| crystal | case | theory | remark | result |
|---|---|---|---|---|
| O-precovered Mo(110) (8.0 O per nm²) with adsorbed BH2 | A = 1.12 nm² | optB88-vdW//rev-vdW-DF2 | the same calculation in rev-vdW-DF2 missed its lab check on clean surfaces | formation energy (against BH3(g) and H2(g)) -1.61 eV; change in adsorption energy from the clean surface (positive if weaker) 0.70 eV |
| self-trapped holes (a peroxide at charge +2) in amorphous In-Ga-Zn oxide (In:Ga:Zn = 1:3:2) | on atoms within a few Å of an O site at the top of the valence band, originally bonded to Ga at 1.91 Å, Zn at 1.94 Å, In at 2.02 Å, Fermi level at the conduction band minimum, against the perfect film | HISS | a learned potential made the glass; not checked against measurements, and a related check on crystals missed; a single hole may be bound too weakly; one site in one model | formation energy (charge +1) 3.24 eV |
| chain-C6 adsorbed on Si-terminated NiSi2(111) | chain-C6: a chain of bare carbon atoms | optB88-vdW//rev-vdW-DF2 | the same calculation in rev-vdW-DF2 missed its lab check; the surface itself rearranges | formation energy (against CH4(g) and H2(g)) 11.76 eV |
| F interstitial in amorphous InGaZnO4 (cooling rate 270 K/ps) | site of a twofold-coordinated fluoride anion at charge -1, F–Zn and F–In distances of 2.04 and 2.15 Å respectively, Fermi energy at the conduction band edge, with respect to ½F2 | r2SCAN meta-GGA | a learned potential made the glass; not checked against measurements; one site in one model | formation energy (charge -1) -3.58 eV |
| CH2CNHCH adsorbed on Rh(111) | - | RPBE//rev-vdW-DF2 | the same calculation in rev-vdW-DF2 missed its lab check | formation energy (against CH4(g), NH3(g) and H2(g)) 4.62 eV |
| CH3C(CH)C(CH)CH3 on Ru(10-11) | - | RPBE//rev-vdW-DF2 | the same calculation in rev-vdW-DF2 missed its lab check | formation energy (against CH4(g) and H2(g)) 5.77 eV |
| (O2)_i in amorphous In–Ga–Zn–O (In:Ga:Zn = 3:1:2) | site: beside a void, form at q = 0: triplet O2, metal bonds: none on either O, E_C − E_F = 0 eV, reference: O2(g) | HSE06 (relaxed in HSE06) | a learned potential made the glass; not checked against measurements, and a related check on crystals missed; without dispersion; one site in one model | formation energy (charge 0) 0.77 eV; formation energy (charge -1) 0.47 eV; formation energy (charge -2) 0.65 eV |
| oxygen interstitial defect in amorphous In-Ga-Zn oxide of metal composition In:Ga:Zn = 10:1:1 | mean over sites, E_F = E_CBM, vs. ½O2 | DD-PBE0 | a learned potential made the glass; not checked against measurements, and a related check on crystals missed | formation energy (charge 0) 0.92 eV; formation energy (charge -2) -0.84 eV |
| oxygen interstitial defect in amorphous In-Ga-Zn oxide of metal composition In:Ga:Zn = 3:1:1 | at a site where it rests at charge 0 as a peroxide ion, with O bonded to Ga at 1.97 Å, In at 2.19 Å, and O bonded to Zn at 2.01 Å, In at 2.20 Å, Fermi level at the conduction band minimum, against ½O2 | HSE06 (relaxed in HSE06) | a learned potential made the glass; not checked against measurements, and a related check on crystals missed; one site in one model; a lower form of another sort isn't counted | formation energy (charge -1) 1.16 eV |
| an interstitial O2 molecule in amorphous Ga-Zn oxide (Ga:Zn = 1:2) | at a site beside a void where it rests at charge 0 as a triplet O2 molecule, with O bonded to no metal, and O bonded to no metal, Fermi level at the conduction band minimum, against O2 gas | HSE06 (relaxed in HSE06) | a learned potential made the glass; not checked against measurements, and a related check on crystals missed; without dispersion; one site in one model | formation energy (charge 0) 1.11 eV; formation energy (charge -2) -0.14 eV |
| CCHC(CHC)CHC on Ni(111) | - | r2SCAN+rVV10//rev-vdW-DF2 | the same calculation in rev-vdW-DF2 missed its lab check | formation energy (against CH4(g) and H2(g)) 9.72 eV |
| adsorbed CH3CC on Si-terminated NbSi2(10-12) | - | r2SCAN+rVV10//rev-vdW-DF2 | the same calculation in rev-vdW-DF2 missed its lab check | formation energy (against CH4(g) and H2(g)) 2.93 eV |